When an O atom (bonded to 3 Ga; to 3 Ga and 1 Zn without the defect; 2.69 Å from the defect) at an O vacancy holding one H (charge +1; as H on metal; the missing O was bonded to 2 In and 1 Ga; nearest metals In at 2.0 Å, Ga at 2.0 Å, In at 2.1 Å, Ga at 3.0 Å and In at 3.5 Å) in amorphous InGaZnO4 of low density (5.24 g/cm³) is calculated with LAK on r2SCAN geometries (remark: such values missed their lab check; a learned potential made the glass), the C_Q (e²qQ/h) of ¹⁷O is -3.57 MHz.